Q: What does transition-state theory on r2SCAN+rVV10 give for the reaction Si-O + NH3 → Si-NH2 + H-O of one molecule with one Si-O bond in glassy CaMgSi$_2$O$_6$ (at a representative 1.68 Å Si–O bond, with the attacked Si coordinated by 4 O, and the leaving O by 2 Si and 1 Ca at 89° and 124° to that bond) (remark: not checked against measurements; a learned potential made the glass; other bonds change too; may be several orders of magnitude too high; the search is unsure in glasses with a metal; the highest of 2 saddles; rough, as the saddle's unstable mode wasn't resolved; includes a lasting rearrangement of the glass; no tunnelling or back reaction)?
A: The lg r at 25 °C (reaction frequency r per bond in s⁻¹, gas uptake equilibrated at 1 bar) is -31.0.

Q: What does transition-state theory on r2SCAN+rVV10 give for the reaction In-O + NH3 → In-NH2 + H-O of one molecule with one In-O bond in glassy In$_2$O$_3$ (one scissile bond of 2.1 Å picked for a low-energy TS, attacked In centre bearing 5 O, departing O bearing 4 In at 109°, 122° and 123° to the scissile bond) (remark: not checked against measurements; a learned potential made the glass; other bonds change too; the search is unsure in glasses with a metal; leaves out any barrier to the bond's final parting; includes a lasting rearrangement of the glass; no tunnelling or back reaction)?
A: The lg r at 400 °C (reaction frequency r per bond in s⁻¹, gas uptake equilibrated at 1 bar) is -1.3 and the lg r at 900 °C (reaction frequency r per bond in s⁻¹, gas uptake equilibrated at 1 bar) is 1.2.